Calculated properties

At the PBEsol+DMFT level, Ir5CoAl4 in P4/mmm shows a maximum long-time d-shell magnetic moment in the paramagnetic phase of 1.830 μB and a largest instantaneous d-shell magnetic moment of 2.015 μB.